Relaxed structures from a DFT study of these cases:
- tricarbonyl(trimethylenemethane)ruthenium adsorbed on a full inhibitor layer of phenol (bound by phenol → C6H5O* + ½ H2; 2.5 per nm²) on bare Ru(0001)
- the reaction Ru(tmm)(CO)3 → Ru(tmm)(CO)2* + CO* (Ru(tmm)(CO)3 = tricarbonyl(trimethylenemethane)ruthenium) at a full inhibitor layer of phenol (bound by phenol → C6H5O* + ½ H2; 2.5 per nm²) on bare Ru(0001)
- the reaction [C6H5O]* + Ru(tmm)(CO)3 → [C6H5O]Ru(tmm)(CO)2* + CO (Ru(tmm)(CO)3 = tricarbonyl(trimethylenemethane)ruthenium) at a full inhibitor layer of phenol (bound by phenol → C6H5O* + ½ H2; 2.5 per nm²) on bare Ru(0001)
- the reaction Ru(tmm)(CO)3 → C7H5O3Ru* + H* (by C-H scission; Ru(tmm)(CO)3 = tricarbonyl(trimethylenemethane)ruthenium) at a full inhibitor layer of phenol (bound by phenol → C6H5O* + ½ H2; 2.5 per nm²) on bare Ru(0001)
- tricarbonyl(trimethylenemethane)ruthenium adsorbed on a full inhibitor layer of phenol (bound by phenol → C6H5O* + ½ H2; 2.5 per nm²), less one molecule per cell, on bare Ru(0001)
- the reaction Ru(tmm)(CO)3 → Ru(tmm)(CO)2* + CO* (Ru(tmm)(CO)3 = tricarbonyl(trimethylenemethane)ruthenium) at a full inhibitor layer of phenol (bound by phenol → C6H5O* + ½ H2; 2.5 per nm²), less one molecule per cell, on bare Ru(0001)

They can include metastable forms and reference structures, such as a clean host or a free molecule. Learned potentials proposed many of the starting structures, and made any amorphous part.

A slab (C24H20O4Ru100), relaxed in r2SCAN+rVV10 with the first 50 atoms held:
148
Lattice="13.485 0 0 -6.7425 11.6784 0 0 0 22.5" pbc="T T F"
Ru 0 1.557 6
Ru 2.697 1.557 6
Ru 5.394 1.557 6
Ru 8.091 1.557 6
Ru 10.788 1.557 6
Ru -1.349 3.893 6
Ru 1.348 3.893 6
Ru 4.045 3.893 6
Ru 6.742 3.893 6
Ru 9.439 3.893 6
Ru -2.697 6.229 6
Ru 0 6.229 6
Ru 2.697 6.229 6
Ru 5.394 6.229 6
Ru 8.091 6.229 6
Ru -4.046 8.564 6
Ru -1.349 8.564 6
Ru 1.348 8.564 6
Ru 4.045 8.564 6
Ru 6.742 8.564 6
Ru -5.394 10.9 6
Ru -2.697 10.9 6
Ru 0 10.9 6
Ru 2.697 10.9 6
Ru 5.394 10.9 6
Ru 1.348 0.779 8.126
Ru 4.045 0.779 8.126
Ru 6.742 0.779 8.126
Ru 9.439 0.779 8.126
Ru 12.136 0.779 8.126
Ru 0 3.114 8.126
Ru 2.697 3.114 8.126
Ru 5.394 3.114 8.126
Ru 8.091 3.114 8.126
Ru 10.788 3.114 8.126
Ru -1.349 5.45 8.126
Ru 1.348 5.45 8.126
Ru 4.045 5.45 8.126
Ru 6.742 5.45 8.126
Ru 9.439 5.45 8.126
Ru -2.697 7.786 8.126
Ru 0 7.786 8.126
Ru 2.697 7.786 8.126
Ru 5.394 7.786 8.126
Ru 8.091 7.786 8.126
Ru -4.046 10.121 8.126
Ru -1.349 10.121 8.126
Ru 1.348 10.121 8.126
Ru 4.045 10.121 8.126
Ru 6.742 10.121 8.126
Ru 0.009 1.552 10.239
Ru 5.39 1.559 10.226
Ru -1.35 3.889 10.244
Ru -2.682 6.223 10.226
Ru 2.693 6.225 10.243
Ru -4.045 8.57 10.224
Ru 4.041 8.559 10.245
Ru -5.395 10.903 10.247
Ru 5.395 10.896 10.229
Ru 10.799 1.548 10.253
Ru 2.692 1.567 10.256
Ru 8.099 1.553 10.259
Ru 1.35 3.897 10.263
Ru 4.041 3.889 10.26
Ru 6.744 3.889 10.26
Ru 9.441 3.892 10.261
Ru 0.002 6.229 10.261
Ru 5.403 6.21 10.255
Ru 8.093 6.223 10.257
Ru -1.347 8.56 10.262
Ru 1.349 8.563 10.257
Ru 6.74 8.557 10.272
Ru -2.689 10.905 10.262
Ru -0.003 10.901 10.262
Ru 2.704 10.894 10.26
Ru 1.345 0.792 12.29
Ru 4.001 0.774 12.32
Ru 6.765 0.771 12.317
Ru 9.44 0.78 12.326
Ru 0.016 3.149 12.283
Ru 2.644 3.126 12.305
Ru 5.385 3.116 12.325
Ru 8.119 3.094 12.283
Ru 10.794 3.103 12.272
Ru -1.31 5.403 12.315
Ru 1.317 5.429 12.303
Ru 6.752 5.437 12.343
Ru 4.022 5.494 12.3
Ru 2.689 7.734 12.324
Ru -2.678 7.78 12.319
Ru 0.03 7.791 12.285
Ru 5.391 7.76 12.27
Ru 8.108 7.797 12.316
Ru -4.061 10.132 12.274
Ru -1.342 10.098 12.34
Ru 1.35 10.072 12.283
Ru 4.03 10.102 12.324
Ru 6.748 10.129 12.331
Ru 12.176 0.825 12.351
Ru 9.482 5.403 12.35
O 3.749 6.831 13.998
C 10.721 0.101 14.418
C 13.205 0.203 14.425
O 9.572 0.714 14.435
C 6.654 2.057 14.424
C 4.198 2.161 14.441
C -2.841 6.017 14.386
C 8.164 6.105 14.423
C -3.965 8.203 14.449
O -1.449 10.317 14.442
C -1.402 11.621 14.411
C 6.62 0.625 14.455
C 4.118 0.724 14.464
C 11.944 0.875 14.486
C 5.455 2.844 14.478
C 9.385 5.336 14.494
O 7.003 5.516 14.453
C -2.749 7.458 14.463
C 8.235 7.557 14.454
C 5.327 9.689 14.466
C 4.042 10.327 14.468
C 6.545 10.441 14.479
H -1.938 5.446 14.631
H 0.607 0.773 14.709
H 7.595 2.539 14.698
H 3.309 2.729 14.726
H 1.221 6.524 14.684
H -3.898 9.251 14.74
H 7.477 0.076 14.827
H 5.356 8.642 14.759
H 3.241 0.241 14.883
H 11.87 1.889 14.865
H 5.507 3.851 14.874
H 9.332 4.324 14.879
H -1.856 7.924 14.864
H 7.385 8.048 14.909
H 3.185 9.803 14.881
H 7.427 10.013 14.939
C 3.301 6.3 15.167
C 1.936 6.16 15.423
H 5.288 5.993 15.899
C 4.233 5.885 16.122
C 1.508 5.58 16.61
H 0.445 5.471 16.796
C 3.791 5.311 17.307
C 2.431 5.149 17.557
H 4.518 4.986 18.041
H 2.095 4.704 18.485

A slab (C31H26O7Ru101), relaxed in r2SCAN+rVV10 with the first 50 atoms held:
165
Lattice="13.485 0 0 -6.7425 11.6784 0 0 0 27.5" pbc="T T F"
Ru 0 1.557 6
Ru 2.697 1.557 6
Ru 5.394 1.557 6
Ru 8.091 1.557 6
Ru 10.788 1.557 6
Ru -1.349 3.893 6
Ru 1.348 3.893 6
Ru 4.045 3.893 6
Ru 6.742 3.893 6
Ru 9.439 3.893 6
Ru -2.697 6.229 6
Ru 0 6.229 6
Ru 2.697 6.229 6
Ru 5.394 6.229 6
Ru 8.091 6.229 6
Ru -4.046 8.564 6
Ru -1.349 8.564 6
Ru 1.348 8.564 6
Ru 4.045 8.564 6
Ru 6.742 8.564 6
Ru -5.394 10.9 6
Ru -2.697 10.9 6
Ru 0 10.9 6
Ru 2.697 10.9 6
Ru 5.394 10.9 6
Ru 1.348 0.779 8.126
Ru 4.045 0.779 8.126
Ru 6.742 0.779 8.126
Ru 9.439 0.779 8.126
Ru 12.136 0.779 8.126
Ru 0 3.114 8.126
Ru 2.697 3.114 8.126
Ru 5.394 3.114 8.126
Ru 8.091 3.114 8.126
Ru 10.788 3.114 8.126
Ru -1.349 5.45 8.126
Ru 1.348 5.45 8.126
Ru 4.045 5.45 8.126
Ru 6.742 5.45 8.126
Ru 9.439 5.45 8.126
Ru -2.697 7.786 8.126
Ru 0 7.786 8.126
Ru 2.697 7.786 8.126
Ru 5.394 7.786 8.126
Ru 8.091 7.786 8.126
Ru -4.046 10.121 8.126
Ru -1.349 10.121 8.126
Ru 1.348 10.121 8.126
Ru 4.045 10.121 8.126
Ru 6.742 10.121 8.126
Ru 0.006 1.548 10.234
Ru 10.805 1.549 10.249
Ru 5.394 1.554 10.229
Ru 8.092 1.561 10.247
Ru 1.361 3.872 10.239
Ru -0.024 6.22 10.195
Ru 2.71 6.227 10.24
Ru -4.05 8.575 10.227
Ru 1.343 8.576 10.239
Ru 4.043 8.562 10.235
Ru 2.697 10.897 10.24
Ru 5.405 10.89 10.241
Ru 2.69 1.555 10.255
Ru -1.357 3.901 10.259
Ru 4.044 3.889 10.272
Ru 6.745 3.885 10.261
Ru 9.441 3.895 10.269
Ru -2.683 6.223 10.252
Ru 5.392 6.222 10.272
Ru 8.086 6.222 10.259
Ru -1.352 8.573 10.258
Ru 6.739 8.561 10.255
Ru -5.391 10.899 10.253
Ru -2.694 10.904 10.264
Ru 0 10.898 10.262
Ru 1.326 5.454 12.228
Ru 4.044 0.762 12.315
Ru 6.808 0.773 12.342
Ru 9.452 0.761 12.258
Ru 12.126 0.754 12.3
Ru 0.03 3.128 12.348
Ru 2.675 3.122 12.285
Ru 5.389 3.104 12.328
Ru 8.105 3.079 12.285
Ru 10.748 3.074 12.316
Ru 4.031 5.44 12.337
Ru 6.743 5.44 12.333
Ru 9.466 5.413 12.341
Ru 0.006 7.724 12.325
Ru -2.725 7.8 12.303
Ru 2.661 7.774 12.311
Ru 5.391 7.788 12.31
Ru 8.09 7.816 12.318
Ru -4.056 10.126 12.287
Ru 1.374 10.102 12.303
Ru 4.041 10.126 12.332
Ru 6.768 10.119 12.278
Ru 1.33 0.755 12.403
Ru -1.309 5.492 12.378
Ru -1.352 10.117 12.361
H 0.069 9.162 13.279
H 0.898 5.475 13.946
C 0.095 6.362 13.911
H 1.759 7.172 14.278
C 2.63 9.152 14.291
C 4.322 0.764 14.449
C 12.264 0.902 14.433
C 6.836 2.099 14.402
C 11.994 2.317 14.385
C 0.943 2.774 14.432
O 10.771 2.781 14.419
O 6.919 5.551 14.44
O 3.914 5.685 14.423
C 8.058 6.174 14.416
C 3.897 6.993 14.387
C -2.853 7.461 14.44
C 5.116 7.751 14.449
C -4.035 8.238 14.424
C -1.206 11.665 14.443
C 0.156 0.452 14.497
C 6.815 0.662 14.486
C 1.231 1.366 14.523
C 4.387 2.199 14.477
C 5.631 2.88 14.49
C -0.396 3.242 14.452
C 9.256 5.385 14.496
C -2.971 6.025 14.464
C 8.158 7.632 14.459
C 5.062 9.183 14.5
C 3.833 9.898 14.474
O -1.324 10.373 14.518
C 2.653 7.721 14.55
H 1.7 9.666 14.553
H 7.775 2.596 14.661
H 1.725 3.471 14.719
H -3.946 9.292 14.693
H 3.523 2.764 14.804
H -0.639 4.23 14.801
H -2.13 5.439 14.803
H -1.955 7.933 14.792
H 5.947 9.702 14.846
H 7.668 0.128 14.89
H 3.503 0.222 14.9
H 5.683 3.898 14.853
H 9.178 4.371 14.867
H 5.93 7.194 14.877
H 7.367 8.201 14.917
H 3.732 10.862 14.941
H -6.386 11.143 14.891
H 11.522 0.332 14.96
H 2.129 1.08 15.037
C 0.039 6.572 15.353
H -0.375 8.718 15.381
H 1.078 4.74 15.938
C -0.233 7.837 15.996
C 0.571 5.622 16.301
Ru 1.811 7.408 16.77
H -0.866 7.818 16.88
H -0.011 5.439 17.201
C 3.445 6.478 17.224
C 2.384 9.2 17.155
O 4.383 5.907 17.534
O 2.651 10.264 17.481
C 1.126 7.243 18.497
O 0.707 7.137 19.557

A slab (C31H26O7Ru101), relaxed in r2SCAN+rVV10 with the first 50 atoms held:
165
Lattice="13.485 0 0 -6.7425 11.6784 0 0 0 27.5" pbc="T T F"
Ru 0 1.557 6
Ru 2.697 1.557 6
Ru 5.394 1.557 6
Ru 8.091 1.557 6
Ru 10.788 1.557 6
Ru -1.349 3.893 6
Ru 1.348 3.893 6
Ru 4.045 3.893 6
Ru 6.742 3.893 6
Ru 9.439 3.893 6
Ru -2.697 6.229 6
Ru 0 6.229 6
Ru 2.697 6.229 6
Ru 5.394 6.229 6
Ru 8.091 6.229 6
Ru -4.046 8.564 6
Ru -1.349 8.564 6
Ru 1.348 8.564 6
Ru 4.045 8.564 6
Ru 6.742 8.564 6
Ru -5.394 10.9 6
Ru -2.697 10.9 6
Ru 0 10.9 6
Ru 2.697 10.9 6
Ru 5.394 10.9 6
Ru 1.348 0.779 8.126
Ru 4.045 0.779 8.126
Ru 6.742 0.779 8.126
Ru 9.439 0.779 8.126
Ru 12.136 0.779 8.126
Ru 0 3.114 8.126
Ru 2.697 3.114 8.126
Ru 5.394 3.114 8.126
Ru 8.091 3.114 8.126
Ru 10.788 3.114 8.126
Ru -1.349 5.45 8.126
Ru 1.348 5.45 8.126
Ru 4.045 5.45 8.126
Ru 6.742 5.45 8.126
Ru 9.439 5.45 8.126
Ru -2.697 7.786 8.126
Ru 0 7.786 8.126
Ru 2.697 7.786 8.126
Ru 5.394 7.786 8.126
Ru 8.091 7.786 8.126
Ru -4.046 10.121 8.126
Ru -1.349 10.121 8.126
Ru 1.348 10.121 8.126
Ru 4.045 10.121 8.126
Ru 6.742 10.121 8.126
Ru -0.004 1.547 10.231
Ru 10.798 1.547 10.249
Ru 5.398 1.554 10.231
Ru 8.092 1.56 10.248
Ru 1.36 3.871 10.237
Ru -0.023 6.225 10.194
Ru 2.715 6.23 10.239
Ru -4.049 8.575 10.229
Ru 1.342 8.575 10.241
Ru 4.049 8.563 10.242
Ru 2.696 10.903 10.231
Ru 5.396 10.886 10.246
Ru 2.693 1.558 10.253
Ru -1.347 3.901 10.264
Ru 4.046 3.89 10.263
Ru 6.746 3.885 10.255
Ru 9.441 3.895 10.263
Ru -2.68 6.223 10.252
Ru 5.396 6.219 10.271
Ru 8.083 6.227 10.257
Ru -1.349 8.572 10.262
Ru 6.739 8.561 10.261
Ru -5.398 10.9 10.264
Ru -2.691 10.903 10.263
Ru -0.002 10.899 10.266
Ru 1.332 5.451 12.222
Ru 1.333 0.77 12.333
Ru 4.034 0.77 12.307
Ru 9.446 0.762 12.258
Ru 0.019 3.123 12.324
Ru 2.692 3.125 12.283
Ru 5.383 3.1 12.338
Ru 8.103 3.071 12.279
Ru 10.758 3.112 12.305
Ru 4.014 5.424 12.33
Ru 6.756 5.422 12.327
Ru 9.466 5.419 12.321
Ru 0.019 7.743 12.342
Ru -2.716 7.798 12.302
Ru 2.673 7.769 12.289
Ru 8.093 7.815 12.33
Ru -4.061 10.125 12.289
Ru 1.369 10.119 12.295
Ru 6.748 10.111 12.284
Ru 12.111 0.734 12.352
Ru 6.804 0.779 12.366
Ru -1.288 5.492 12.38
Ru 5.407 7.788 12.357
Ru -1.363 10.118 12.364
Ru 4.013 10.111 12.354
H 0.105 9.188 13.323
H 1.012 5.484 13.929
C 0.159 6.344 13.895
H 1.733 7.377 14.233
C 2.868 9.21 14.331
C 4.259 0.868 14.446
C 6.89 2 14.427
C 11.957 2.458 14.387
O 10.839 3.118 14.412
O 7.016 5.447 14.426
O 3.759 5.595 14.421
C 8.129 6.121 14.4
C 3.852 6.898 14.388
C -2.846 7.512 14.442
C -4.062 8.24 14.423
C -1.328 11.675 14.447
C 13.122 0.297 14.464
C 6.743 0.575 14.503
C 0.92 0.942 14.479
C 11.908 1.033 14.471
C 4.454 2.299 14.473
C 0.942 2.375 14.456
C 5.744 2.871 14.494
C -0.264 3.133 14.453
C 9.347 5.386 14.483
C -2.906 6.077 14.461
C 5.147 7.502 14.485
C 8.16 7.575 14.464
C 2.701 7.774 14.539
C 5.278 8.905 14.489
C 4.154 9.793 14.487
O -1.505 10.388 14.513
H 2.004 9.823 14.59
H 7.859 2.421 14.707
H -4.017 9.295 14.702
H 1.84 2.888 14.777
H 3.652 2.947 14.803
H -0.286 4.138 14.835
H 9.296 4.372 14.846
H -2.04 5.515 14.78
H 5.913 6.837 14.847
H -1.968 8.02 14.795
H 6.227 9.302 14.82
H 6.365 10.96 14.817
H 3.393 0.444 14.931
H 10.974 0.659 14.865
H 5.872 3.878 14.862
H 0.796 11.639 14.909
H 1.708 0.412 14.994
H 7.359 8.066 14.982
H 4.24 10.717 15.028
C 0.131 6.522 15.334
H -0.403 8.638 15.403
H 1.38 4.797 15.804
C -0.213 7.756 16.006
C 0.788 5.597 16.237
Ru 1.861 7.466 16.753
H -0.84 7.688 16.891
H 0.253 5.305 17.137
C 2.305 9.299 17.121
C 3.551 6.661 17.233
O 2.509 10.387 17.412
O 4.511 6.141 17.567
C 1.169 7.25 18.474
O 0.745 7.114 19.528

A slab (C31H26O7Ru101), relaxed in r2SCAN+rVV10 with the first 50 atoms held:
165
Lattice="13.485 0 0 -6.7425 11.6784 0 0 0 27.5" pbc="T T F"
Ru 0 1.557 6
Ru 2.697 1.557 6
Ru 5.394 1.557 6
Ru 8.091 1.557 6
Ru 10.788 1.557 6
Ru -1.349 3.893 6
Ru 1.348 3.893 6
Ru 4.045 3.893 6
Ru 6.742 3.893 6
Ru 9.439 3.893 6
Ru -2.697 6.229 6
Ru 0 6.229 6
Ru 2.697 6.229 6
Ru 5.394 6.229 6
Ru 8.091 6.229 6
Ru -4.046 8.564 6
Ru -1.349 8.564 6
Ru 1.348 8.564 6
Ru 4.045 8.564 6
Ru 6.742 8.564 6
Ru -5.394 10.9 6
Ru -2.697 10.9 6
Ru 0 10.9 6
Ru 2.697 10.9 6
Ru 5.394 10.9 6
Ru 1.348 0.779 8.126
Ru 4.045 0.779 8.126
Ru 6.742 0.779 8.126
Ru 9.439 0.779 8.126
Ru 12.136 0.779 8.126
Ru 0 3.114 8.126
Ru 2.697 3.114 8.126
Ru 5.394 3.114 8.126
Ru 8.091 3.114 8.126
Ru 10.788 3.114 8.126
Ru -1.349 5.45 8.126
Ru 1.348 5.45 8.126
Ru 4.045 5.45 8.126
Ru 6.742 5.45 8.126
Ru 9.439 5.45 8.126
Ru -2.697 7.786 8.126
Ru 0 7.786 8.126
Ru 2.697 7.786 8.126
Ru 5.394 7.786 8.126
Ru 8.091 7.786 8.126
Ru -4.046 10.121 8.126
Ru -1.349 10.121 8.126
Ru 1.348 10.121 8.126
Ru 4.045 10.121 8.126
Ru 6.742 10.121 8.126
Ru 0.007 1.556 10.239
Ru 5.392 1.559 10.228
Ru 8.101 1.563 10.246
Ru -2.68 6.224 10.23
Ru 0.001 6.216 10.238
Ru 2.704 6.227 10.246
Ru 8.083 6.228 10.242
Ru -4.042 8.577 10.234
Ru 1.343 8.569 10.235
Ru 4.039 8.563 10.228
Ru 2.701 10.896 10.242
Ru 5.404 10.892 10.245
Ru 2.693 1.558 10.257
Ru 10.809 1.551 10.259
Ru -1.351 3.886 10.258
Ru 1.357 3.885 10.256
Ru 4.045 3.887 10.277
Ru 6.746 3.888 10.264
Ru 9.445 3.888 10.261
Ru 5.389 6.224 10.271
Ru -1.357 8.567 10.252
Ru 6.736 8.563 10.255
Ru -5.388 10.898 10.255
Ru -2.696 10.907 10.268
Ru -0.003 10.901 10.252
Ru 4.053 0.767 12.335
Ru 6.82 0.767 12.315
Ru 9.463 0.754 12.261
Ru 12.132 0.762 12.308
Ru 2.666 3.125 12.292
Ru 5.403 3.1 12.325
Ru 8.114 3.082 12.291
Ru 10.742 3.079 12.347
Ru 4.038 5.427 12.331
Ru 9.469 5.432 12.282
Ru -1.306 5.469 12.293
Ru 1.317 5.465 12.263
Ru 6.766 5.455 12.343
Ru -2.68 7.801 12.342
Ru -0.017 7.754 12.25
Ru 2.611 7.773 12.348
Ru 5.372 7.784 12.306
Ru 8.094 7.819 12.299
Ru -4.051 10.13 12.299
Ru -1.31 10.104 12.323
Ru 1.362 10.098 12.271
Ru 6.764 10.12 12.278
Ru 1.342 0.756 12.39
Ru 0.026 3.162 12.382
Ru 4.045 10.099 12.355
C 6.909 0.65 14.447
C 12.261 0.909 14.434
C 6.88 2.088 14.374
C 12.037 2.337 14.437
C 9.448 5.497 14.409
O 3.939 5.59 14.42
O 7.084 5.613 14.448
C -2.777 6.18 14.368
C 8.22 6.254 14.396
C 3.811 6.893 14.397
C 4.988 7.744 14.432
C 8.292 7.709 14.439
C -3.896 8.347 14.424
C 2.359 8.91 14.398
O -1.102 10.287 14.427
C -1.076 11.594 14.399
C 0.142 0.428 14.476
C 4.416 0.647 14.462
C 1.242 1.319 14.519
C 4.432 2.083 14.5
C 0.995 2.743 14.453
C 5.648 2.823 14.483
C -0.334 3.249 14.502
C 2.498 7.486 14.474
C -2.684 7.604 14.495
C 4.811 9.176 14.496
C 3.522 9.769 14.483
H 7.807 2.611 14.639
O 10.814 2.824 14.556
H -1.893 5.593 14.621
H 1.393 9.336 14.678
H -3.846 9.402 14.705
H 7.788 0.139 14.822
H 1.782 3.421 14.773
H 9.415 4.482 14.778
H 1.681 6.861 14.819
H 7.06 11.1 14.842
H 3.613 0.089 14.928
H 11.495 0.319 14.917
H 3.556 2.608 14.852
H 5.663 3.839 14.859
H -0.523 4.235 14.906
H 5.847 7.268 14.884
H -1.786 8.075 14.875
H 7.475 8.249 14.9
H 5.636 9.765 14.879
H 3.374 10.742 14.927
H 2.137 0.992 15.02
H 7.959 4.368 16.363
C 9.524 0.866 16.826
H 10.211 5.493 16.848
Ru 10.234 2.594 16.874
C 2.948 4.466 16.897
O 2.292 11.511 17.002
C 8.234 3.652 17.129
C 11.995 2.079 17.306
O 2.718 5.488 17.313
H 7.439 2.989 17.45
C 10.369 4.74 17.609
O -0.451 1.769 17.698
C 9.257 3.975 18.066
H -2.295 4.917 18.293
C 9.631 2.871 18.914
H 8.858 2.187 19.245
H 10.458 3.002 19.601

A slab (C30H26O6Ru101), relaxed in r2SCAN+rVV10 with the first 50 atoms held:
163
Lattice="13.485 0 0 -6.7425 11.6784 0 0 0 27.5" pbc="T T F"
Ru 0 1.557 6
Ru 2.697 1.557 6
Ru 5.394 1.557 6
Ru 8.091 1.557 6
Ru 10.788 1.557 6
Ru -1.349 3.893 6
Ru 1.348 3.893 6
Ru 4.045 3.893 6
Ru 6.742 3.893 6
Ru 9.439 3.893 6
Ru -2.697 6.229 6
Ru 0 6.229 6
Ru 2.697 6.229 6
Ru 5.394 6.229 6
Ru 8.091 6.229 6
Ru -4.046 8.564 6
Ru -1.349 8.564 6
Ru 1.348 8.564 6
Ru 4.045 8.564 6
Ru 6.742 8.564 6
Ru -5.394 10.9 6
Ru -2.697 10.9 6
Ru 0 10.9 6
Ru 2.697 10.9 6
Ru 5.394 10.9 6
Ru 1.348 0.779 8.126
Ru 4.045 0.779 8.126
Ru 6.742 0.779 8.126
Ru 9.439 0.779 8.126
Ru 12.136 0.779 8.126
Ru 0 3.114 8.126
Ru 2.697 3.114 8.126
Ru 5.394 3.114 8.126
Ru 8.091 3.114 8.126
Ru 10.788 3.114 8.126
Ru -1.349 5.45 8.126
Ru 1.348 5.45 8.126
Ru 4.045 5.45 8.126
Ru 6.742 5.45 8.126
Ru 9.439 5.45 8.126
Ru -2.697 7.786 8.126
Ru 0 7.786 8.126
Ru 2.697 7.786 8.126
Ru 5.394 7.786 8.126
Ru 8.091 7.786 8.126
Ru -4.046 10.121 8.126
Ru -1.349 10.121 8.126
Ru 1.348 10.121 8.126
Ru 4.045 10.121 8.126
Ru 6.742 10.121 8.126
Ru 0.007 1.556 10.239
Ru 5.392 1.558 10.228
Ru 8.1 1.562 10.246
Ru -2.681 6.224 10.23
Ru 0.001 6.215 10.238
Ru 2.704 6.227 10.247
Ru 8.084 6.228 10.243
Ru -4.042 8.576 10.234
Ru 1.343 8.569 10.234
Ru 4.039 8.563 10.228
Ru 2.7 10.895 10.242
Ru 5.404 10.892 10.245
Ru 2.693 1.558 10.256
Ru 10.808 1.551 10.258
Ru -1.351 3.886 10.259
Ru 1.356 3.885 10.256
Ru 4.044 3.888 10.278
Ru 6.746 3.889 10.264
Ru 9.445 3.889 10.262
Ru 5.388 6.224 10.272
Ru -1.357 8.567 10.251
Ru 6.736 8.563 10.256
Ru -5.389 10.898 10.255
Ru -2.696 10.907 10.268
Ru -0.003 10.9 10.251
Ru -0.018 7.755 12.249
Ru 4.053 0.767 12.334
Ru 6.819 0.767 12.314
Ru 9.462 0.755 12.26
Ru 12.131 0.762 12.305
Ru 2.665 3.123 12.291
Ru 5.402 3.102 12.325
Ru 8.113 3.082 12.29
Ru 10.742 3.078 12.348
Ru 4.036 5.426 12.334
Ru 9.469 5.431 12.286
Ru -1.306 5.468 12.292
Ru 1.316 5.465 12.262
Ru 6.765 5.455 12.343
Ru -2.681 7.803 12.34
Ru 2.61 7.773 12.346
Ru 5.371 7.783 12.307
Ru 8.093 7.818 12.301
Ru -4.052 10.13 12.297
Ru -1.311 10.104 12.324
Ru 1.361 10.098 12.271
Ru 6.764 10.121 12.278
Ru 1.339 0.754 12.397
Ru 0.026 3.163 12.386
Ru 4.044 10.098 12.352
C 6.906 0.649 14.447
C 12.27 0.909 14.43
C 6.878 2.087 14.371
C 12.038 2.336 14.436
C 9.444 5.493 14.411
O 3.931 5.585 14.423
O 7.081 5.609 14.45
C -2.782 6.175 14.36
C 8.216 6.25 14.399
C 3.809 6.886 14.399
C 4.988 7.735 14.434
C 8.289 7.705 14.444
C -3.9 8.342 14.435
C 2.365 8.91 14.399
O -1.105 10.286 14.429
C -1.078 11.594 14.401
C 0.154 0.436 14.477
C 4.413 0.647 14.463
C 1.248 1.335 14.525
C 4.431 2.083 14.503
C 0.994 2.757 14.462
C 5.646 2.823 14.482
C -0.339 3.254 14.506
C 2.499 7.486 14.473
C -2.688 7.599 14.493
C 4.817 9.166 14.497
C 3.53 9.765 14.481
H 7.804 2.611 14.637
O 10.812 2.817 14.557
H -1.897 5.587 14.608
H 1.399 9.338 14.681
H -3.849 9.396 14.716
H 7.786 0.139 14.822
H 3.551 2.609 14.846
H 1.774 3.443 14.784
H 9.412 4.477 14.779
H 1.678 6.863 14.816
H -6.41 11.11 14.848
H 3.607 0.087 14.919
H 11.507 0.317 14.916
H 5.662 3.841 14.856
H -0.534 4.24 14.907
H 5.848 7.256 14.88
H -1.789 8.068 14.872
H 7.47 8.246 14.897
H 5.646 9.754 14.873
H 3.386 10.741 14.922
H 2.145 1.011 15.025
H 7.956 4.354 16.364
C 9.522 0.851 16.819
Ru 10.232 2.579 16.871
H 10.208 5.479 16.854
O 2.293 11.495 17.005
C 8.232 3.637 17.127
C 11.989 2.057 17.307
H 7.437 2.972 17.447
C 10.367 4.724 17.612
O -0.458 1.741 17.693
C 9.255 3.957 18.066
H -2.3 4.9 18.299
C 9.628 2.851 18.911
H 8.856 2.166 19.239
H 10.454 2.982 19.6
